HSE06 gives the In–N complex (In<sub>Hf</sub>–N<sub>O</sub>) in baddeleyite-type hafnia (charge +1, spin 1/2, on the O site with 3 Hf at a mean 2.08 Å, about C1 symmetry, nucleus: Hf with 6 O at 2.05 to 2.24 Å and 1 N at 2.25 Å, 2.25 Å from the atom with the most spin) a net spin on the atom (in its Voronoi cell) of -0.005 electrons, a net p spin on the atom (in its PAW sphere) of -0.001 electrons and a net d spin on the atom (in its PAW sphere) of -0.006 electrons.

r²SCAN on HSE06 geometries gives B on C's site next to Be on Si's site in 4H-SiC (P63mc) (4H polytype, charge -2, spin 1/2, on the hexagonal site of Si and the quasi-cubic site of C, about Cs symmetry, nucleus: Si with 3 C at 1.89 to 1.91 Å and 1 B at 1.91 Å, 1.91 Å from the atom with the most spin) a net spin on the atom (in its Voronoi cell) of 0.014 electrons.